DFT results

With BEEF-vdW, we obtain for AlNi7 (space group P2/m) a magnetic moment of 0.36 μ_B/atom.
Calculations on rhombohedral Fe₃CoSi₄ (space group R3) with optB88-vdW yield a magnetic moment of 0.15 μ_B/atom.
With PBEsol+SOC, we obtain for BaRuSbO6 (space group P312) a magnetic moment of 0.32 μ_B/atom.
Calculations on cubic Mn₄RhPt (space group F4̄3m) with PBEsol+SOC (remark: not the ground state) yield a magnetic moment of 0.75 μ_B/atom.
Calculations on orthorhombic Lu₂IrCrO₈ (space group Cmmm) with MS-B86bl yield a magnetic moment of 0.25 μ_B/atom.
With TPSS, we obtain for β-oxygen (O) (at 1.5 GPa) a magnetic moment of 1.00 μ_B/atom.
Calculations on MnCoPd2Ni2 (space group P2/m) (-1.5% uniaxial strain along [010]) with DFT (PBEsol) yield a magnetic moment of 1.16 μ_B/atom.
Calculations on Ca2MnSe3 (space group Cmcm) (spins ferromagnetic) with hybrid DFT (HSE06) yield a magnetic moment of 0.83 μ_B/atom.
Calculations on beta-manganese pyrovanadate (-2.4% biaxial strain in the (001) plane, other dimensions held) with WC+U yield a magnetic moment of 0.91 μ_B/atom.
With r²SCAN+SOC, we obtain for tetragonal NdSF (space group P4/nmm) a magnetic moment of 1.00 μ_B/atom.
With PBEsol+U, we obtain for cubic perovskite potassium manganese chloride (-3% biaxial strain in the (111) plane) a magnetic moment of 0.00 μ_B/atom.
Calculations on trigonal Cu₅Co₇ (space group P3m1) with optB86b-vdW yield a magnetic moment of 0.90 μ_B/atom.
With hybrid DFT (HSE06), we obtain for tetragonal Co₄Au (space group I4/m) (spins ferromagnetic) a magnetic moment of 1.59 μ_B/atom.
With DFT (r2SCAN), we obtain for monoclinic V₂CrRh₅ (space group Cm) (remark: doubtful) a magnetic moment of 0.16 μ_B/atom.
With DD-r²SCANH, we obtain for rhombohedral CsCrTe₂ (space group R3m) (+1% biaxial strain in the (0001) plane, other dimensions held) a magnetic moment of 0.75 μ_B/atom.
With PBEsol+SOC, we obtain for trigonal In₂FeCo₉N₃ (space group P3̄m1) a magnetic moment of 0.85 μ_B/atom.